{"formula": "monoclinic HfO2", "case": "Nb substituting for Hf paired with S substituting for O, charge 0, spin 1/2, on the O site with 3 Hf at a mean 2.08 Å, about C1 symmetry, nucleus: S with 1 Nb at 2.31 Å and 2 Hf at 2.38 to 2.53 Å, part of the defect, 2.31 Å from the atom with the most spin", "xc": "r²SCAN on HSE06 geometries", "remark": "the isotropic part lacks core polarization", "isotropic ³³S hyperfine constant [MHz]": -4.33, "anisotropic ³³S hyperfine parameter b (A∥ = a + 2b) [MHz]": 1.68}
{"formula": "2H-AlN", "case": "O substituting for N paired with S substituting for N, charge +1, spin 1/2, about C1 symmetry, nucleus: S with 4 Al at 2.21 to 2.28 Å, part of the defect, 2.28 Å from the atom with the most spin", "xc": "DD-PBE0 on HSE06 geometries", "remark": "this charge is never the stable one; the isotropic part lacks core polarization", "isotropic ³³S hyperfine constant [MHz]": -0.79, "anisotropic ³³S hyperfine parameter b (A∥ = a + 2b) [MHz]": 0.04}